Simulation summary

With r2SCAN+rVV10, we obtain for rhombohedral F3Li4 (space group R-3m) a net moment of 0.0 μB per atom. With r2SCAN's bands fitted to HSE06's (with spin-orbit coupling), we obtain for hexagonal AlTe (space group P63/mmc) a band gap of the bands used, in HSE06 with spin-orbit coupling of 1.03 eV. Calculations on Sr3Zr2O7 (space group Cmcm) with r2SCAN with the gap of HSE06, with independent particles yield a highest principal long-wave refractive index of 1.95 and an energy of the single oscillator that stands for its dispersion of 9.6 eV. With r2SCAN, we obtain for tetragonal Ir2ScSi2 (space group I4/mmm) a spin polarisation of the current, negative for the minority spin of 0.00 %, a lowest plasma frequency of any direction of 3.91 eV, a highest plasma frequency of any direction of 5.44 eV, a resistivity times mean free path of 15.5 10⁻¹⁶ Ω m², a resistivity times mean free path, along the best axis of 11.1 10⁻¹⁶ Ω m² and a resistivity times mean free path, along the worst axis of 19.4 10⁻¹⁶ Ω m².